Computed values

With HISS, we obtain for a V_O–2H complex near the a-Al₂O₃/bixbyite In₂O₃(001) interface (in bixbyite In₂O₃, 4.7 Å from interface 1) (remark: one site in one model; the passivant doesn't stay bonded at the defect; the same calculation in HSE06 missed its lab check) a transition level above valence band of bixbyite In2O3 (+4/+2) of 2.60 eV.